{"compound": "Ta4GaB", "space_group": "P4/nbm", "method": "r2SCAN meta-GGA", "net moment [μB per atom]": 0.00}
{"compound": "Cd3ZnTe4", "space_group": "P-43m", "method": "r2SCAN+rVV10", "net moment [μB per atom]": 0.00}
{"compound": "Ca2CdN2", "space_group": "I4/mmm", "method": "optB86b-vdW", "net moment [μB per atom]": 0.00}
{"compound": "Sc23ReSe24S24", "space_group": "P1, triclinic", "method": "r2SCAN meta-GGA", "remark": "the magnetic order is undecided", "net moment [μB per atom]": 0.03}
{"compound": "Tb3NbO7", "space_group": "Cmcm", "method": "r2SCAN meta-GGA", "remark": "4f moments left out", "net moment [μB per atom]": 0.00}
{"compound": "CuNb4Te2Se6", "space_group": "C2/m", "method": "r2SCAN+D4", "net moment [μB per atom]": 0.00}
{"compound": "MgRh2Ir", "space_group": "Imm2, orthorhombic", "method": "r2SCAN meta-GGA", "net moment [μB per atom]": 0.00}
{"compound": "Sn2Te2Se", "space_group": "Pnma, orthorhombic", "method": "r2SCAN+rVV10", "net moment [μB per atom]": 0.00}